HSE06 predicts that the H-Sc pair (H_i–Sc_Zr) in m-ZrO2 (minimum-energy configuration at every charge state) (remark: the pair may not be bound; it may have changed its form; not checked against measurements) has a transition level above the valence band top at -2% biaxial strain in the (001) plane (0/-2) of 4.389 eV.